Computed values

| compound | space group | system | functional | remark | result |
|---|---|---|---|---|---|
| La4AsTe3 | Cmmm | - | r2SCAN | - | a 9.165 angstrom; b 12.85 angstrom; c lattice constant 4.508 angstrom |
| UVC2 | Pnma | neutral U vacancy, 32-atom cell, from the pure elements | PBEsol+SOC | doubtful: it includes the strain energy of another functional's geometry | defect formation energy 6.19 eV |
| In3AlP2As2 | P3m1 | neutral As vacancy (next to 4 In), 32-atom cell, from the pure elements | MACE-MPA-0 (machine-learned potential) | - | defect formation energy 1.79 eV |
| monoclinic ScSbSe₂Te | Cm | sheet, 2 layers thick | rVV10 | doubtful | electron affinity 3.97 eV |
| rhombohedral Ru₂CoCu₄Al | R3m | Zn substituting for Al (Zn_Al), 1-in-4 replacement | PBEsol | - | energy of substitution 1.04 eV |
| cubic Ti₂Ni | Fd3̄m | Ge substituting for Ni (Ge_Ni), 1-in-8 replacement | PBEsol | - | electronic DOS in a window of about ±0.4 eV centered on the Fermi energy 1.355 states/eV per atom |
| orthorhombic Nb₃MoRu | Cmcm | - | PBEsol | - | Debye temperature (elastic) 418.9 K |
| orthorhombic TiBr₂Cl | Ama2 | - | rVV10 | - | net magnetization 0.04 Bohr magnetons per atom |
| hexagonal HfZr₂N₃ | P6̄m2 | neutral vacancy on the N sublattice (V_N) (site 3 of 3), 48-atom host supercell | r2SCAN | - | electronic DOS in a window of about ±0.4 eV centered on the Fermi energy 0.271 states/eV per atom |
| tetragonal YMn₂B₂ | I4/mmm | - | r2SCAN-L | - | theoretical E_gap 0.00 eV |
| monoclinic AgBi₂S₃F | P2₁/m | (010)-oriented surface, thickness t = 9.8 Å | r2SCAN | - | surface energy σ 0.35 J/m^2 |
| trigonal BaOsTeO₆ | P312 | neutral O self-interstitial (Oᵢ), 27-atom host supercell | r2SCAN | - | M_tot per cell 2 μB; maximum spin magnetic moment on a single atom 0.574 μB |
| Ta15Ru | Pm-3m | neutral Ta vacancy (site 2 of 4), 32-atom cell | HSE03 | - | electronic DOS in a window of about ±0.4 eV centered on the Fermi energy 0.983 states/eV per atom |
| orthorhombic Ta₂O₅ | Cmmm | Se substituting for O (Se_O) (site 3 of 3), with 5% selenium | HSE06 | - | a 3.779 angstrom; b 13.71 angstrom; c lattice constant 3.785 angstrom; mean dopant-site bond length (CN = 2) 2.662 angstrom; ΔV/V (per-atom volumes) 1.876 % |
| cubic RhNi₃ | Pm3̄m | (111)-oriented surface, thickness t = 6.2 Å | PBEsol | - | workfunction 5.16 eV |
| orthorhombic ZrSnS₃Se | Imm2 | Ga substituting for Sn (Ga_Sn), 1-in-4 replacement | r2SCAN | - | energy of substitution 0.26 eV |
| rhombohedral Cd₄ZnSSe₄ | R3m | neutral vacancy on the Cd sublattice (V_Cd) (site 4 of 4), relative to the pure elements, supercell of 30 atoms | PBEsol | - | defect formation energy 3.76 eV |
| monoclinic ordered Mg₀.₅Cd₀.₅Te | C2/m | (010)-oriented surface, thickness t = 8.4 Å | PBEsol | - | surface energy σ 0.43 J/m^2 |
| monoclinic FePdSb₄ | P2₁/c | (010)-oriented surface, thickness t = 6.4 Å | TM | doubtful: it includes the strain energy of another functional's geometry | surface energy σ 0.83 J/m^2 |
| tetragonal CrZn₆ | I4/mmm | Li substituting for Zn (Li_Zn) (site 1 of 2), 1-in-24 replacement | r2SCAN | - | electronic DOS in a window of about ±0.4 eV centered on the Fermi energy 0.343 states/eV per atom; electron spin polarization in an energy window around EF 0.18 %; M_tot per cell 0.442 μB; maximum spin magnetic moment on a single atom 3.155 μB |
| tetragonal Ca₂Pt₄NiGe₃ | P4̄m2 | neutral C interstitial (Cᵢ), relative to the pure elements, supercell of 30 atoms | optPBE-vdW | doubtful: it includes the strain energy of another functional's geometry | defect formation energy 2.53 eV |
| orthorhombic Nb₅Te | Cmmm | (010)-oriented surface, thickness t = 20.6 Å | optB86b-vdW | - | workfunction 5.00 eV |
| tetragonal YTi₂Rh₃ | P4/mmm | - | PBEsol | - | volume 16.1 A^3/atom |
| tetragonal La₂ZnGa₃Al₄ | P4̄m2 | Sn substituting for Ga (Sn_Ga) (5-fold site), 1-in-12 replacement | r2SCAN | - | electronic DOS in a window of about ±0.4 eV centered on the Fermi energy 0.361 states/eV per atom |